Calculations on substitutional Fe on the Ga site at the As-core 90° Shockley partial in GaAs (F-43m) (Burgers vector 1/6⟨112⟩, line along ⟨110⟩, glide plane (111), core structure: glide set, with the double-period reconstruction, one defect per 16.0 Å of line) with HSE06 on r²SCAN geometries (remark: not checked against measurements) yield a stable q (core site, EF − EV = Eg/2) of -1 e, a most stable charge state in the bulk with the Fermi level at mid-gap of -1 e and a charge transition level ε(0/-1) in the bulk, relative to the VBM of 0.36 eV.
Calculations on the surface reaction MoOCl4(ads) + B(ads) → MoOCl3(ads) + BCl(ads) on Mo(110) with rev-vdW-DF2 (remark: the barrier may be far too high, as the path may not begin at the reactant's lowest pose) yield a Mo–Cl distance in the transition state, breaking bond of 2.77 Å, a Cl-B bond length in the transition state (forming bond) of 2.19 Å, a magnitude of the imaginary vibrational wavenumber at the saddle point, slab kept rigid of 216 cm-1, a net Bader charge of the adsorbate at the transition state of -2.57 e and a zero-point vibrational energy correction to the forward reaction barrier of -0.02 eV.
Calculations on the gas-phase dissociative electron attachment e⁻ + AlMe3(PH3) → AlMe3⁻ + PH3 with PBE0-D3(BJ)//ωB97X-D3(BJ) (remark: not checked against measurements) yield a thermochemical onset at 0 K of 0.47 eV.
Calculations on the reaction O-H* + AlEt3 → O-AlEt2* + C2H6 (first ligand exchange) on hydroxylated monoclinic ZrO2(001), with 7.5 bridging OH per nm² (1.07 nm² cell) with r²SCAN+rVV10 yield a TS distance between the H and C atoms that become bonded of 1.38 Å, a TS distance between the Al and O atoms that become bonded of 1.81 Å, a TS bond length of the O–H bond that is cleaved of 1.24 Å, a TS bond length of the Al–C bond that is cleaved of 2.17 Å and a lower bound on the TS imaginary frequency of 1006 cm-1.
With r²SCAN+rVV10, we obtain for the polar o-phase of HfO2 (Pca2₁) (clamped to the polar phase's (101) plane at +2% biaxial strain, in its own lowest orientation) an average Bader charge per Hf atom of 2.74 e and an average Bader charge per O atom of -1.37 e.
With B2GP-PLYP-D3(BJ)//ωB97X-D3(BJ), we obtain for the gas-phase dissociative ionization e⁻ + VO2Br → VO2 + Br⁺ + 2 e⁻ (remark: not checked against measurements) a thermochemical onset at 0 K of 15.91 eV.
Calculations on carbon substituting for indium (C_In) in cubic InP (F-43m) (neutral, 1 unpaired electron, C relaxed off the site, 1e20 defects/cm³) with PBEsol (partly with r²SCAN force constants) + T-matrix and Boltzmann transport (remark: the same calculation in r2SCAN missed its lab check; leaves out scattering by the defect's spin or reorientation) yield a mean phonon-defect scattering rate at 0.5 THz (force-constant perturbation only) of 0.068 ns⁻¹, a mean phonon-defect scattering rate at 1 THz (force-constant perturbation only) of 2.3 ns⁻¹, a mean phonon-defect scattering rate at 1.5 THz (force-constant perturbation only) of 34 ns⁻¹, a mean phonon-defect scattering rate at 2 THz (force-constant perturbation only) of 74 ns⁻¹ and a mean phonon-defect scattering rate at 3 THz (force-constant perturbation only) of 180 ns⁻¹.
With DFT (r2SCAN), we obtain for Ti substituting for Al at the Σ5 (310)[001] symmetric tilt grain boundary in L12 Al3Sc (one solute atom per 1.06 nm²) (remark: not checked against measurements) a ΔE_seg for the lowest-energy segregation site, bulk Al3Sc substitutional reference (negative = attractive) of -1.29 eV.